Computed values

## VW2 (I4/mmm), (001) surface, 18.5 Å film
hybrid DFT (HSE06) results
remark: doubtful: it includes the strain energy of another functional's geometry
surface energy γ: 4.66 J/m²

## α-CV2(001) surface, 7.5 Å film
DFT (r2SCAN) results
surface energy γ: 3.41 J/m²

## Ag1 Al1 Hg2 S4(100) surface (I-42m), 5.8 Å film
PET-OMat-S (machine-learned potential) results
surface energy γ: 0.30 J/m²

## Al1 Cu1 Ge1(110) surface (F-43m), 4.1 Å film
hybrid DFT (HSE06) results
remark: doubtful: it includes the strain energy of another functional's geometry
surface energy γ: 0.92 J/m²